First-principles data

Compound	Symmetry	Case	Method	Remark	Result
Ni$_2$Nb$_5$	I4/mmm, tetragonal	at 4 GPa	DFT-r2SCAN	-	N(E) within ~0.2 eV of E$_F$ 0.962 states/eV per atom
Fe2Pd	P-3m1	on the lattice of Fe2Ni	PBEsol+SOC	-	N(E) within ~0.2 eV of E$_F$ 1.183 states/eV per atom; largest atomic spin magnetic moment 2.705 μ_B; largest orbital moment magnitude on any atom 0.060 μ_B
GaZn$_3$Au$_4$Ca$_2$	P-4m2, tetragonal	-	DFT-PBEsol	doubtful	N(E) within ~0.2 eV of E$_F$ 0.416 states/eV per atom
Co4CuAl3	R-3m	on the lattice of Rh4CuAl3	DFT-PBEsol	-	N(E) within ~0.2 eV of E$_F$ 0.861 states/eV per atom
Au$_5$Cr$_3$	Cmmm, orthorhombic	-	DFT-PBEsol	not the ground state	N(E) within ~0.2 eV of E$_F$ 0.799 states/eV per atom; spin polarization ratio near the Fermi energy 45.22 %; largest atomic spin magnetic moment 3.680 μ_B
MoPt3Si5	P3m1	-	OFR2	-	N(E) within ~0.2 eV of E$_F$ 0.477 states/eV per atom
TaHfSe$_4$	P-3m1, trigonal	+0.5% biaxial strain in the (0001) plane	DFT-r2SCAN	-	N(E) within ~0.2 eV of E$_F$ 0.394 states/eV per atom
FeCuS$_2$	P-4m2, tetragonal	-	DFT-PBEsol	doubtful	N(E) within ~0.2 eV of E$_F$ 0.895 states/eV per atom; mean magnitude of the group velocity on the Fermi surface 3.204 10⁵ m/s
Au3Cu2	R-3m	-	DFT-HSE06	-	N(E) within ~0.2 eV of E$_F$ 0.236 states/eV per atom
γ′-Co$_3$Al	-	+3% biaxial strain in the (001) plane	HLE17	-	N(E) within ~0.2 eV of E$_F$ 0.598 states/eV per atom; mean magnitude of the group velocity on the Fermi surface 3.252 10⁵ m/s; spin polarization ratio near the Fermi energy -48.65 %; largest atomic spin magnetic moment 1.513 μ_B
NiCo$_5$	Cmmm, orthorhombic	+0.8% uniaxial strain along [100]	DFT-r2SCAN	-	N(E) within ~0.2 eV of E$_F$ 0.855 states/eV per atom; spin polarization ratio near the Fermi energy -69.58 %; largest atomic spin magnetic moment 1.976 μ_B; strain energy per atom 0.408 meV atom⁻¹; uniaxial normal stress (compression negative) 1.144 GPa
Ga$_2$Pu	P6/mmm, hexagonal	-	rMS-RPBEl	-	N(E) within ~0.2 eV of E$_F$ 1.677 states/eV per atom; mean magnitude of the group velocity on the Fermi surface 1.611 10⁵ m/s; spin polarization ratio near the Fermi energy 66.49 %; largest atomic spin magnetic moment 5.344 μ_B
NbHf$_2$Se$_2$Te$_4$	P3m1, trigonal	+1.5% biaxial strain in the (0001) plane	r2SCAN+D3(BJ)	-	N(E) within ~0.2 eV of E$_F$ 0.373 states/eV per atom; strain energy per atom 3.469 meV atom⁻¹; mean in-plane normal stress in the tension-positive convention 1.493 GPa
Al$_2$Pd$_5$Mg	I4/mmm, tetragonal	-	DFT-r2SCAN	doubtful: the average over energy may be far from the value at the Fermi level itself, and can even change the other way	N(E) within ~0.2 eV of E$_F$ 0.327 states/eV per atom
Mo$_3$W$_4$	R-3m, rhombohedral	-	DFT-HSE06	-	N(E) within ~0.2 eV of E$_F$ 0.362 states/eV per atom; G$_{Hill}$ 162.2 GPa; modulus of elasticity (Hill average) 414.9 GPa; single-crystal elastic constant C11 520.5 GPa; single-crystal elastic constant C12 203.4 GPa; single-crystal elastic constant C13 217.5 GPa
VNi3Se4	P-42m	+2% biaxial strain in the (001) plane, other dimensions held	HSEsol	-	N(E) within ~0.2 eV of E$_F$ 0.725 states/eV per atom; strain energy per atom 4.732 meV atom⁻¹; mean in-plane normal stress in the tension-positive convention 1.899 GPa